W (space group Im-3m, #229), Al_W + O_i defect complex, 108-site supercell | r2SCAN (remark: not checked against measurements; the interaction reaches far, so further shells and periodic images may matter) | maximum binding energy among the configurations examined (attraction positive) 1.541 eV
Mo (space group Im-3m), Si-C pair (Si on Mo's site and interstitial C), 108-site supercell, 3.54 Å apart, sharing 2 host neighbours, C beside 6 Mo | PBEsol on rescaled r²SCAN geometries (remark: not checked against measurements; the interaction reaches far, so further shells and periodic images may matter) | binding energy of the complex (positive if association is favoured) 0.102 eV
CuAl2 (space group I4/mcm, #140), substitutional Mn-Mn pair on Cu sites, θ phase structure, 96-site supercell, 2.33 Å apart, on lattice sites 2.40 Å apart, sharing 4 host neighbours, antiparallel moments | RPBE on rescaled r²SCAN geometries (remark: not checked against measurements; the functionals find different magnetic states) | binding energy of the complex (positive if association is favoured) 0.242 eV
Cu (space group Fm-3m, #225), Zr-S complex formed by replacing two Cu atoms with one Zr and one S, 108-site supercell, 4.57 Å apart, on lattice sites 4.37 Å apart, sharing 2 host neighbours | PBEsol on rescaled r²SCAN geometries (remark: the same calculation in r2SCAN missed its lab check on indium's pairs in Cu and Ag) | binding energy of the complex (positive if association is favoured) 0.043 eV
Co (space group Fm-3m, #225), defect pair of manganese and off-center fluorine, each replacing one cobalt atom,, 108-site supercell, 4.25 Å apart, on lattice sites 3.51 Å apart, sharing no host neighbours, F beside 4 Co | r2SCAN (remark: this method missed its lab check on indium's pairs in Cu and Ag; r2SCAN overstates cobalt's moment; may include binding to the vacancy beside F) | binding energy of the complex (positive if association is favoured) -0.019 eV
Ru (space group P63/mmc, #194), Mn_Ru + O_i defect complex, 96-site supercell, 3.22 Å apart, sharing 2 host neighbours, O beside 4 Ru | RPBE on rescaled r²SCAN geometries (remark: not checked against measurements; the functionals find different magnetic states) | binding energy of the complex (positive if association is favoured) -0.010 eV
NiSi (space group Pnma), As-C pair (As on Si's site and C off-centre on a vacant Ni site), MnP type structure, 96-site supercell, 3.09 Å apart, on lattice sites 2.39 Å apart, sharing no host neighbours, C beside 4 Si and 1 Ni | RPBE on rescaled r²SCAN geometries (remark: not checked against measurements; may include binding to the vacancy beside C; the interaction reaches far, so further shells and periodic images may matter) | binding energy of the complex (positive if association is favoured) 0.237 eV